gugiaite (Ca2BeSi2O7)
functional: r2SCAN
highest directional κ_L at room temperature (r2SCAN): 3.90 W m-1 K-1

triclinic MgNi3O6 (P-1, no. 2), (-113) face
functional: r2SCAN
E_surf: 0.89 J m⁻²

hexagonal TaNb2B6 (P6/mmm, no. 191)
functional: r2SCAN+rVV10
shear modulus G: 217 GPa
Young modulus: 526 GPa

orthorhombic GaSiAs (Imm2, no. 44)
functional: TASK
excess of the minimum direct energy gap over E_g (DFT, TASK functional): 0.22 eV

Ba3Ca2Si2N6 (C2/c)
functional: HSE06
formation energy from the elements: -1.06 eV per atom

monoclinic NaNbO(P2O7) (P21/c, no. 14)
functional: G₀W₀@r2SCAN (with r2SCAN's spin-orbit coupling added)
calculated direct bandgap E_g,dir (G0W0 with SOC): 6.53 eV
calculated offset of the smallest direct gap above the band gap in G0W0 with SOC: 0.00 eV

ZrNb2C3 (P-3m1), (01-12) surface
functional: r2SCAN
work function φ: 3.46 eV

rock-salt BaO (Fm-3m)
functional: r2SCAN+rVV10
largest longitudinal-mode acousto-optic figure of merit: 2.48 10⁻¹⁵ s³/kg
highest value of the Brillouin figure n⁷p²/(ρv): 67.0 10⁻⁹ m² s/kg
orientation-averaged dn/dp: 2.59 10⁻³ per GPa
maximum stress-optic coefficient: 7.17 per TPa